DFT results

Q: What does r²SCAN give for an O atom (bonded to 2 In and 2 Ga at 1.88 to 2.35 Å) in amorphous phase of InGaZnO₄ (270 K/ps quench) (defect-free, quenched sample 6) (remark: such values missed their lab check; a learned potential made the glass)?
A: The C_Q (e²qQ/h) of ¹⁷O is 3.53 MHz and the EFG tensor asymmetry is 0.51.

Task: estimate the ωB97M-V//ωB97X-D3(BJ) result for the reaction HN₃⁺(g) → N₂(g) + NH⁺(g) (parent molecule: hydrazoic acid) (remark: not checked against measurements; a ground state's spin is unsure).
Answer: dissociation energy at 0 K 3.47 eV

Task: estimate the DD-PBE0 result for an interstitial N2 molecule in amorphous Ga-Zn oxide (Ga:Zn = 1:5) (mean over sites beside voids, Fermi level at the conduction band minimum, against N2 gas) (remark: a learned potential made the glass; not checked against measurements; without dispersion).
Answer: charged-state formation energy (q = 0) 1.09 eV

Task: estimate the a collision-limit estimate on ωB97M-V//PBE0-D3(BJ) result for the gas-phase reaction ZnCl2(NHMe2) → ZnCl2 + HNMe2 (remark: not checked against measurements).
Answer: log10 of the upper limit to the high-pressure-limit rate constant (s⁻¹) at 200 °C 6.0, log10 of the upper limit to the high-pressure-limit rate constant (s⁻¹) at 300 °C 8.0 and log10 of the upper limit to the high-pressure-limit rate constant (s⁻¹) at 400 °C 9.3

Q: What does PBEsol ΔSCF on r2SCAN+rVV10 geometries give for a C atom (bonded to H and 2 C; one of 2 alike) of intact adsorbed MgCp2 on bare Ru(0001) (coverage 0.99 per nm²) (remark: not checked against measurements; partly dissociated, with a bond stretched by over 18%)?
A: The core-level C 1s binding-energy shift (relative to C bonded to H, 2 C and Mg in gaseous MgCp2, after adding the adsorbate-free surface's work function) is -0.53 eV.

Q: What does r2SCAN+rVV10 give for one Xe atom in SiO₂ (amorphous, low density) (at one cell's bottleneck, in a ring of 10 Si and 10 O atoms, centred 2.04 Å from the nearest atom of the undisturbed glass, closest contact Xe to O 2.93 Å) (remark: the glass is a bond-switching model)?
A: The hop length is 9.3 Å, the maximum net displacement of a glass atom in the jump over the barrier is 0.3 Å, the activation energy for that single hop out of the shallower well (coarser computational settings) is 0.67 eV and the migration energy E_m for that individual jump from its deeper side, computed with coarser settings is 1.86 eV.

Q: What does r2SCAN with HSE06 band edges give for fluorine at an interstitial site in tetragonal hafnium(IV) oxide (remark: a lower state may be missing; a further charge may be stable)?
A: The lowest stable charge state is -1 e.

Task: estimate the LAK on r2SCAN geometries result for a Ga atom (bonded to 5 O; 3.32 Å from the defect) at an O vacancy (charge 0; the missing O was bonded to 3 In and 1 Ga; nearest metals Ga at 1.8 Å, In at 1.8 Å, In at 2.2 Å, In at 2.5 Å and Ga at 3.3 Å) in indium gallium oxide (amorphous, 1 In per 1 Ga) (remark: such values missed their lab check; a learned potential made the glass).
Answer: nuclear quadrupole coupling constant C_Q of ⁷¹Ga -19.3 MHz

Q: What does optB88-vdW//rev-vdW-DF2 give for H₂* on Rh(111) at an acac precoverage of 2.5 nm⁻² (1.57 nm² cell, acac: acetylacetonate) (remark: the same calculation in rev-vdW-DF2 missed its lab check on clean surfaces; it may split as it lands; the clean surface's cell may differ in width)?
A: The change in adsorption energy relative to the clean surface (positive = weaker binding) is 0.10 eV.

Q: What does r²SCAN give for Mn at the Σ13 (431)[1̄11] STGB in fcc Cu (substituting for Cu 1.6 Å from the boundary plane, one solute atom per 0.98 nm²) (remark: this method missed its lab check)?
A: The E_seg relative to a substitutional site in bulk Cu (negative if bound) is -0.25 eV.

Q: What does harmonic transition-state theory on rev-vdW-DF2 give for the reaction Ni(tmeda)Cl2* + AlCl3* → Ni(tmeda)Cl* + AlCl4* on Al/Ni-terminated NiAl(110) (tmeda: tetramethylethylenediamine) (remark: this method missed its lab check on barriers; the path may rise further; a lower minimum lies just before the saddle; only an estimate, as no saddle converged; further bonds break past the saddle)?
A: The log10 of the forward rate coefficient in s⁻¹ per surface site at 200 °C, for unit coverages of the reactants is 7.8, the log10 of the forward rate coefficient in s⁻¹ per surface site at 300 °C, for unit coverages of the reactants is 8.5 and the log10 of the forward rate coefficient in s⁻¹ per surface site at 400 °C, for unit coverages of the reactants is 9.0.

Q: What does r2SCAN+rVV10 give for NbCl₅ adsorbed on the hydrogen-terminated Si₀.₅Ge₀.₅(100) surface with a (2×1) dimer reconstruction and a single H on each dimer atom (coverage 0.82 per nm², intact) (remark: one random arrangement of the alloy)?
A: The Bader charge on the adsorbate (net, positive for electron loss) is -0.17 e and the vacuum level shift upon adsorption is 0.43 eV.

Q: What does RPBE//rev-vdW-DF2 give for loss of one Cl atom from adsorbed SiCl₄ to the surface, forming SiCl₃* and Cl*, on Si-terminated Mo₃Si(110) (remark: DFT didn't follow the whole path)?
A: The saddle-point energy with respect to the gaseous reactant is 0.92 eV.

Task: estimate the r2SCAN+rVV10 result for the reaction Si-CH3 + HF → Si-F + CH4 of one molecule with one Si-CH3 bond in porous organosilicate glass (SiCOH) with two methyl groups to three Si (modelled as Si27C18O45H54) (at one 1.84 Å bond picked for a low product, with the attacked Si bonded to 3 O and 1 C, and the leaving C to 3 H and 1 Si at angles of 109°, 111° and 113° to the bond, at the transition state) (remark: the glass is a bond-switching model).
Answer: imaginary vibrational frequency with the remaining glass atoms frozen 591 cm-1, distance between the attacked Si and the leaving C 2.11 Å, r(Si_attacked–F_molecule) 2.03 Å, distance between the F of the molecule and the transferred H 1.25 Å and distance between the leaving-group carbon and the transferring hydrogen 1.27 Å

Task: estimate the r2SCAN+rVV10 + harmonic transition-state theory on rescaled rev-vdW-DF2 geometries and vibrations result for O migration toward the Co/Si-terminated (100) face of CoSi from just beneath it (1.3 O atoms/nm², from its most stable site 2.15 to 4.3 Å deep to that up to 2.15 Å deep) (remark: not checked against measurements; the slab may have a lower magnetic state; a lower route may have been missed).
Answer: base-10 logarithm of the rate constant in s⁻¹ at 200 °C 3.3, base-10 logarithm of the rate constant in s⁻¹ at 300 °C 5.1 and base-10 logarithm of the rate constant in s⁻¹ at 400 °C 6.3

Q: What does rev-vdW-DF2 give for MoNI3 adsorbed on Mo/N-terminated β-Mo2N(001) (remark: the program warned about an electronic state; some starts fell apart, so it may be short-lived)?
A: The Bader charge on the adsorbate (net) is -1.47 e, the adsorption-induced work function change at a coverage of one adsorbate per 1.08 nm² is 0.07 eV and the largest harmonic frequency of the adsorbed species is 769 cm-1.

Q: What does r2SCAN+rVV10//rev-vdW-DF2 give for the reaction Si(CH3)3* → Si(CH3)2* + CH3* on Al-terminated θ-CuAl2(001) (remark: not checked against measurements)?
A: The reaction energy for separately adsorbed reactants and products is -0.13 eV.

Q: What does ωB97M-V//ωB97X-D3(BJ) give for the reaction SeH(NH₂)⁺(g) → SeH⁺(g) + NH₂(g) (remark: not checked against measurements)?
A: The dissociation energy at 0 K is 3.72 eV.

Task: estimate the GGA-PBEsol result for iron at an interstitial site in diamond cubic elemental silicon (in the lowest form on its migration path) (remark: the same calculation in r2SCAN missed its lab check).
Answer: V_rel (q = 0) -1.7 Å³

Task: estimate the r2SCAN+rVV10 result for wurtzite AlN:Mg,Hf (12.5 cation% Mg, 12.5 cation% Hf, dopants filling adjacent basal cation planes sequentially) (stress-free, Al36Mg6Hf6N48 cell).
Answer: average Born effective charge of N perpendicular to the c axis -2.61 e and mean Z*_33 of N (3 ∥ c) -2.72 e

Q: What does r2SCAN+rVV10//rev-vdW-DF2 give for HCOOH adsorbed on Ni(111) (remark: the same calculation in rev-vdW-DF2 missed its lab check on binding energies)?
A: The adsorption free energy in the harmonic approximation at 200 °C and 10 Pa is 0.35 eV, the adsorption free energy in the harmonic approximation at 300 °C and 10 Pa is 0.59 eV and the adsorption free energy in the harmonic approximation at 400 °C and 10 Pa is 0.83 eV.

Task: estimate the HSE result for free-standing 2H-WSe₂ monolayer with Ti at the Se site (remark: such sites, shapes and spins missed their lab check).
Answer: spin magnetic moment per supercell, charge state -1 1 μ_B, nearest-neighbor distance of the Ti atom (to W) in the -1 charge state 2.68 Å and Bader net charge on titanium in charge state -1 1.08 e

Task: estimate the r2SCAN + SOC + Boltzmann transport with a constant relaxation time result for Ni₃Te₂ in #11 (r2SCAN structure, axes b < a < c) (remark: the same calculation in r2SCAN missed its lab check on Hall coefficients for a constant mean free path; a component's sign depends on the scattering that is assumed).
Answer: ordinary Hall effect (OHE) coefficient averaged over orientations at 295 K (weak field, negative for electrons) 1.86 ×10⁻¹⁰ m³/C

Q: What does ωB97M-V//ωB97X-D3(BJ) give for the gas-phase dissociative electron attachment e⁻ + AlFBr → AlBr⁻ + F (remark: not checked against measurements)?
A: The reaction threshold energy from thermochemistry at 0 K is 4.32 eV.

Task: estimate the transition-state theory on r2SCAN+rVV10 result for the reaction ZrCp(NMe2)3 → C11H22N3Zr* + H* (by C-H scission; ZrCp(NMe2)3 = (cyclopentadienyl)tris(dimethylamido)zirconium) at a full inhibitor layer of aniline (bound by aniline → C6H6N* + ½ H2; 2.0 per nm²), less one molecule per cell, on bare W(110) (1.48 nm² cell, gas at 10 Pa) (remark: not checked against measurements; assumes that the H is carried off; with estimated vibrations).
Answer: log10 of the net rate per site in s⁻¹ at 150 °C, ignoring competing reactions 4.2, log10 of the net rate per site in s⁻¹ at 250 °C, ignoring competing reactions 4.1 and log10 of the net rate per site in s⁻¹ at 350 °C, ignoring competing reactions 4.1

Task: estimate the rev-vdW-DF2 result for the elementary step Al(CH₃CH(CH₃)O)(C₂H₅)* → Al(C₂H₅)* + CH₃CH(CH₃)O* over γ-TiAl(110) with Al termination.
Answer: Al-O separation at the saddle point for the dissociating bond 2.92 Å, transition-state imaginary-mode wavenumber with immobile slab atoms, sign dropped 57 cm-1 and ZPE(TS) − ZPE(reactant state) -0.02 eV

Task: estimate the r²SCAN result for carbon at the coincidence-lattice interface of rhodium (111) with the nitrogen-terminated (111) face of TiN (most stable site, one solute atom per 1.00 nm², matched at 16:13 surface cells, rotated by 13.9°, TiN strained by -0.4% and -0.4%) (remark: an idealized interface, with no sites tried inside the TiN).
Answer: solute-to-nearest-Rh distance for the C solute 1.97 Å, atoms-in-molecules (AIM) charge of the C solute atom -0.57 e and Voronoi volume V_V of solute C 8.0 Å³

Q: What does HISS give for near-interfacial V_O defect with one H atom added, a-HfO₂ on a-SiO₂ (1.2 Å into the amorphous HfO2 from interface 1) (remark: one site in one model; includes a wider rearrangement of the stack; its rebonding leaves an atom further out short of a bond; its depth differs with its charge; the same calculation in HSE06 missed its lab check)?
A: The thermodynamic transition level ε(+1/-1) relative to the valence band maximum of amorphous HfO₂ is 5.26 eV.

Q: What does r²SCAN give for an In atom (with a share of the trapped electrons; neighbours O at 2.09, 2.14, 2.14 and 2.28 Å; nearest metal In at 3.08 Å; 1.81 Å from the defect) at an O vacancy holding one H (charge -1; as H on metal; the missing O was bonded to 3 In; nearest metals In at 1.8 Å, In at 1.9 Å, In at 2.2 Å, In at 3.5 Å and In at 3.5 Å) in In₂O₃ in the amorphous phase (remark: such values missed their lab check, which had only other elements; a learned potential made the glass; it may ionize in a larger cell; metals trap two of the electrons, and in HSE06 such forms are almost never as stable as charge +1)?
A: The ¹¹⁵In quadrupolar coupling constant C_Q is -219 MHz and the EFG tensor asymmetry is 0.82.

Task: estimate the detailed balance with unit sticking on r2SCAN+rVV10//rev-vdW-DF2 result for SiH₂Cl₂ on Si-terminated NiSi₂(111) (remark: the same calculation in rev-vdW-DF2 missed its lab check on binding energies).
Answer: log10 k_des(200 °C) in s⁻¹ 12.4, log10 k_des(300 °C) in s⁻¹ 12.8 and log10 k_des(400 °C) in s⁻¹ 13.1

Q: What does ωB97M-V//ωB97X-D3(BJ) give for the dipolar dissociation (DD) channel e⁻ + InCl₂(OH) → [OH]⁻ + [InCl₂]⁺ + e⁻ (gas phase) (remark: not checked against measurements)?
A: The reaction threshold energy from thermochemistry at 0 K is 9.87 eV.

Task: estimate the LAK ΔSCF on r2SCAN geometries result for an In atom (neighbours O at 2.06, 2.12, 2.15 and 2.17 Å; H at 1.82 Å; nearest metal Zn at 2.95 Å; 1.82 Å from the defect) at interstitial H (charge -1; as H on metal; nearest metals In at 1.8 Å, Ga at 2.7 Å, Ga at 2.7 Å, Zn at 2.8 Å and Zn at 2.9 Å) in amorphous In-Ga-Zn-O (In:Ga:Zn = 1:3:2) (remark: not checked against measurements; a learned potential made the glass; usually not the lowest form at this charge; without the cell's charged background, about 0.2 eV higher per unit of positive charge).
Answer: In 3d core-level shift (CLS) from the mean In binding energy in the pristine film -0.57 eV